Simulation summary

* BaPrNpO6 (P-31c, trigonal): r2SCAN shifted to the HSE06 gap (remark: 4f levels left out) photon energy hν at the 1 per micron onset of direct absorption 3.36 eV, calculated absorption onset relative to the band gap 0.16 eV, photon energy hν at the 10 per micron onset of direct absorption 4.27 eV, direct contribution to the absorption coefficient at 589 nm 0.00 per μm, ideal solar conversion efficiency of a 0.5 micron thick PV cell without phonon-assisted absorption 1.7 %
* SnO2 (I4/m, tetragonal): DFT-r2SCAN bulk modulus K 110 GPa [experimental value: SnO2 (P42/mnm): bulk modulus = 205 GPa]
* ScHfZr2P4 (P2/m, monoclinic): DFT-r2SCAN reflectance at a wavelength of 450 nm 37 %, reflectance at a wavelength of 550 nm 35 %, reflectance at a wavelength of 633 nm 35 %, reflectance at a wavelength of 650 nm 36 %
* TiAs2Te6 (C2/m, monoclinic): DFT-HSE06 calculated fundamental gap including spin–orbit effects 0.00 eV
* MgCu2In (Fm-3m): DFT-r2SCAN Cu–In nearest-neighbor distance 2.73 angstrom, Mg–Cu nearest-neighbor distance 2.73 angstrom
* Cs2Th2S5 (Cmce, orthorhombic): r2SCAN+rVV10 Th–S nearest-neighbor distance 2.76 angstrom, Cs–S nearest-neighbor distance 3.49 angstrom
* ZrH2Te (R3m): DFT-r2SCAN K/G 1.51, longitudinal wave speed c_L 5.11 km/s, transverse elastic wave velocity v_t 3.03 km/s, average sound velocity 3.35 km/s, characteristic Debye temperature Θ 412 K, κ_min 1.1 W/(m K)
* Sr2PtN2 (I4/mmm, tetragonal): DFT-HSE06 largest unsigned sphere-projected magnetic moment among platinum sites 0.58 μB, largest unsigned sphere-projected magnetic moment among nitrogen sites 0.42 μB
* η-carbide W4Ni2C: DFT-r2SCAN V/N 12.7 Å^3/atom
* Sr3TeO6 (R-3, rhombohedral): r2SCAN shifted to the HSE06 gap photon energy hν at the 1 per micron onset of direct absorption 5.17 eV, calculated absorption onset relative to the band gap 0.62 eV, photon energy hν at the 10 per micron onset of direct absorption 5.73 eV, direct contribution to the absorption coefficient at 589 nm 0.00 per μm, ideal solar conversion efficiency of a 0.5 micron thick PV cell without phonon-assisted absorption 0.0 %
* Sc12Fe6In (Im-3, cubic): DFT-r2SCAN average Bader volume per Sc atom 14.6 Å3, average Bader volume per Fe atom 26.2 Å3, average Bader volume per In atom 42.7 Å3
* Ca4PtIn (C2/c, monoclinic): DFT-r2SCAN interband contribution to ε_2 at 0.5 eV 55, interband contribution to ε_2 at 0.75 eV 47, interband contribution to ε_2 at 1 eV 36, interband contribution to ε_2 at 1.25 eV 24, interband contribution to ε_2 at 1.5 eV 19, interband contribution to ε_2 at 2 eV 11